Calculated properties

Calculations on diantimony trisulfide (Sb2S3) (R-3m) (under biaxial strain of +1.5% in the (0001) plane, other dimensions fixed) with LDA (remark: without LO-TO splitting) yield a top optical phonon of 281 cm-1.